According to DFT (PBEsol), Zr₂Ni₂In (Cmmm, no. 65) has a volume per atom of 17.2 Å^3/atom. At the r2SCAN meta-GGA level, GaAl₄As₂Sb₃ (R3m, no. 160) shows a formation energy per atom of -0.37 eV per atom.